First-principles data

r2SCAN on r2SCAN+rVV10 geometries gives a surface Mo atom (bonded to O and 10 Mo, and to C of the adsorbate; 1.0 Å below the adsorbate-free surface's top heavy atom) beside intact adsorbed CO on Mo(110) with one threefold-site O atom per two top-layer Mo atoms (2×1 periodicity) (adsorbed at a surface density of 0.89 × 10¹⁴ per cm²) a Mo Bader charge (ground state) of 0.62 e and a Bader charge of Mo with the core hole (hole charge included) of 0.17 e.